DFT results

Compound	System	Method	Remark	ETS relative to isolated DB⁰ + H2(g) + h⁺ at the Si0.75Ge0.25 VBM [eV]	Final-state energy EFS measured from the separated neutral dangling bond, gas-phase H2 and hole at the top of the Si0.75Ge0.25 valence band [eV]
SiO2 on Si0.75Ge0.25(001) strained to Si	Si dangling bond (backed by two Si and one Ge, a model of the Pb1 centre) near the interface, 1.0 Å into the Si0.75Ge0.25 from interface 1, total charge +1, reaction: Si-H + H in a bond of the channel → bare Si + H2	HISS	one path at one site in one model; the H2 is bound to the site; the same calculation in HSE06 missed its lab check	0.72	0.15